Task: estimate the PBE+D3 result for a neutral F vacancy in Rb2SnF6 (P-3) (27-atom cell).
Answer: calculated largest eigenvalue gap in the neighborhood of the Fermi level 2.998 eV and calculated HOMO-LUMO gap 0.622 eV

Task: estimate the HSE06+D3(BJ)-ATM result for the neutral phosphorus self-interstitial in tetragonal Ca4PBiO (I4mm) (calculated in a cell of 35 atoms).
Answer: calculated largest eigenvalue gap in the neighborhood of the Fermi level 1.451 eV, calculated HOMO-LUMO gap 0.076 eV, net spin magnetic moment per cell 1 μB and highest spin magnetic moment among all atomic sites 0.133 μB